DFT results

Task: estimate the GGA-PBEsol result for CuGe₂P₂ in I4̄.
Answer: density 4.64 g/cm³ and states at Fermi level 0.48 per eV per atom

Task: estimate the r²SCAN result for AcNaO₂ in R3̄m.
Answer: density 6.67 g/cm³, energy above competing phases 73 meV/atom and cohesive energy 5.30 eV/atom

Q: What does r²SCAN give for thortveitite-type scandium digermanate?
A: The density is 4.20 g/cm³, the energy above competing phases is 10 meV/atom and the cohesive energy is 6.01 eV/atom.

Q: What does r²SCAN give for GaPdLi in F4̄3m?
A: The formation energy is -0.4 eV/atom.